C12H8Br2CoN4 in P-1 | r2SCAN+rVV10 | elastic constant (C45): -0.6 GPa | elastic constant (C46): -0.9 GPa | elastic constant (C56): -0.4 GPa
AgCd2PuO6 in #146 | r²SCAN | net moment: 0.00 μB per atom
PtCuZn2 in #139 | r²SCAN | states at the Fermi level: 0.29 per eV per atom
TaCrPt14 in #123 | r²SCAN | volume: 15.3 Å³ per atom
NaHAt in #2 | r2SCAN + spin-orbit coupling | valence spin splitting: 0.00 meV | valence spin splitting coefficient α: 0.00 eV Å | conduction spin splitting: 0.00 meV | conduction spin splitting coefficient α: 0.00 eV Å
Ag3RhF8 in #21 | HSE06 | sizes of the largest moments within atomic spheres (Ag): 0.55 μB | sizes of the largest moments within atomic spheres (F): 0.17 μB
Cs4RbH5 in R-3m | r2SCAN+rVV10 | bulk modulus: 11 GPa
Cu4NiSi2S7 in #1 | r²SCAN | electrons per atom (filled shells, Cu 3d): 9.7 | band centre from the valence band top (filled shells, Cu 3d): -2.05 eV | electrons per atom (filled shells, Ni 3d): 8.5 | band centre from the valence band top (filled shells, Ni 3d): -2.79 eV | electrons per atom (filled shells, Si 3p): 2.2 | electrons per atom (filled shells, S 3p): 4.8